HfO2/SiO2 on Si(001) (model 2), Si atom (bonded to 4 O at 1.60 to 1.63 Å; 1.7 Å into the amorphous SiO2 from the Si/SiO2 interface at the channel's lower face) in a stack by HSE06 hybrid DFT (remark: one small model of the interface) => ground-state IAO charge of Si 1.83 e
amorphous SiO2 with 4.1 OH/nm², isopropoxodimethylaluminium adsorbed, 1.45 nm² of surface per supercell by r2SCAN+rVV10 (remark: not checked against measurements; one patch of a glass that a learned potential made; the reference surface relaxed to a lower form; the slab has a lower form) => adsorption energy for molecular (undissociated) adsorption, negative if favorable -1.82 eV
ScAl7N8 (Cm, No. 8), Ni at an interstitial site, ordered alloy by HSE06 hybrid DFT (remark: a lower state may be missing; this method missed its lab check on levels) => zero-phonon line for hole capture in charge state 0 3.09 eV, reorganisation energy λ for hole capture by a centre of charge 0 0.92 eV, mean energy of the phonons coupled to hole capture by a centre of charge 0 62 meV, lower bound on the HR factor for hole capture at charge 0 14.7, classical activation energy for non-radiative capture of a hole by the defect with charge 0 1.29 eV, peak photon energy emitted if hole capture by the 0 charge state is radiative 2.17 eV
a-InZnO (In:Zn = 1:3), O atom (bonded to 1 In and 3 Zn; 3.90 Å from the defect) at interstitial H (charge -1; as a hydroxyl; nearest metals In at 2.3 Å, Zn at 2.4 Å, Zn at 2.6 Å, In at 2.7 Å and Zn at 2.7 Å) by r2SCAN meta-GGA (remark: not checked against measurements; a learned potential made the glass; it may ionize in a larger cell; metals trap two of the electrons, and in HSE06 such forms are almost never as stable as charge +1; without the cell's charged background, about 0.2 eV higher per unit of positive charge; with the core hole its sign may differ) => O 1s BE shift (initial state only) vs. mean O BE of the defect-free film 0.35 eV, initial-state contribution to the O 1s binding energy shift, referenced to the same atom with no defect present 0.27 eV
dissociation of adsorbed AlClF2 into adsorbed AlF2 and Cl on the Al/Co-terminated CoAl(110) surface by rev-vdW-DF2 (remark: this method missed its lab check) => activation energy from the adsorbed reactant 0.08 eV, TS energy vs. gas-phase reactant -1.93 eV
Au (Fm-3m, No. 225), substitutional Zn by RPBE (remark: the same calculation in PBEsol missed its lab check) => defect relaxation volume -3.0 Å^3, dE_f/dε for biaxial strain in the (111) plane, tension positive 13 meV/%, formation energy change per unit tensile strain under [100] uniaxial stress 2 meV/%
layered hexagonal (held flat) AlN with Y on 8.33% of the cation sites, stress-free, one quasi-random Al44Y4N48 cell by r2SCAN meta-GGA (remark: not checked against measurements) => E − Ewz 225.9 meV per formula unit
Hf(OMe)4 adsorbed on TiN(111), with a full layer of O in the places of the next N, and H on one O in three, coverage 1.08 × 10¹⁴ cm⁻², molecular state by r2SCAN+rVV10 (remark: not checked against measurements; an idealized termination; counts from the monomer, though the vapour can be largely dimers) => energy of adsorption, negative when adsorption is favorable -2.30 eV
180° DW on (31-40) in wurtzite-type GaN, IDB*, kink density 1 per 3.5 cells, wall displacement via kink migration, εxx = εyy = -3% with z along the polar axis by r2SCAN+rVV10 => ⟨d(Ga)⟩ in the domain interior 1.915 Å, mean bond distance around Ga atoms at the domain wall 1.906 Å, mean bond length of Ga at the moving wall's transition state 1.904 Å
initially bare MgO(100) surface at HBr coverage of 0.7 nm⁻², periodic surface cell, 1.41 nm² in area by HSE06//r2SCAN+rVV10 => VBM of the upper half of the slab vs. vacuum -6.67 eV, conduction band minimum of the slab's upper half relative to vacuum -1.63 eV
As2Se3 (C2/m, No. 12), Cr at an interstitial site, using elemental reference phases for the atomic chemical potentials by HSE06 hybrid DFT (remark: a lower state may be missing; a hybrid suits this metal reservoir poorly; not checked against measurements) => energy of defect formation with the Fermi level at the gap centre -0.46 eV, most stable charge state with the Fermi level at midgap 2 e, formation energy at the VBM for charge state +3 -1.69 eV, formation energy at the VBM for charge state +2 -1.48 eV, formation energy at the VBM for charge state 0 -0.08 eV
near-interface Si dangling bond backed by three C, SiO2 on 4H-SiC(11-20), 0.8 Å into the 4H-SiC from interface 1, Fermi level at the VBM of 4H-SiC, against H2 molecules by HISS (remark: one site in one model; not checked against measurements) => ΔEf (q = +1) from the H-terminated site -0.16 eV, ΔEf (q = 0) from the H-terminated site 1.69 eV, ΔEf (q = -1) from the H-terminated site 5.02 eV
H/Si(100)-(2×1) at one H per dimer atom, bis(cyclopentadienyl)dimethylhafnium adsorbed, 1.18 nm² of surface per supercell by transition-state theory on HSE06-D3(BJ)//r2SCAN+rVV10 (remark: not checked against measurements) => base-10 logarithm of the rate constant for desorption of the intact molecule in s⁻¹ at 150 °C 10.5, base-10 logarithm of the rate constant for desorption of the intact molecule in s⁻¹ at 250 °C 11.8, base-10 logarithm of the rate constant for desorption of the intact molecule in s⁻¹ at 350 °C 12.7
Ru (0001), bare, reaction Ru(EtCp)2 → C14H17Ru* + H* (by C-H scission; Ru(EtCp)2 = bis(ethylcyclopentadienyl)ruthenium) at a full inhibitor layer of butylamine (bound by BuNH2 → C4H10N* + ½ H2; 2.5 per nm²), 1.57 nm² of surface per supercell by r2SCAN+rVV10 (remark: an unconfirmed saddle) => C–H distance of the forming or breaking bond in the activated complex 1.48 Å, H–Ru distance of the forming or breaking bond in the activated complex 1.75 Å, C–Ru distance of the forming or breaking bond in the activated complex 2.24 Å
AlN (wurtzite), Sc content 33.3% of cation sites, (0001) film, +3% biaxial strain, one Al32Sc16N48 SQS, lowest-barrier unconstrained switching path found, 48 f.u. by HSE06 on r2SCAN+rVV10 geometries => computed E_gap (at the transition state) 3.28 eV
calcium- and tin-codoped wurtzite AlN, with 12.5% and 12.5% of cation sites occupied, respectively, cell and ions relaxed to zero stress, single Al36Ca6Sn6N48 SQS cell by r2SCAN+rVV10 => effective coordination number of N 3.6, average bond length lav of N 1.929 Å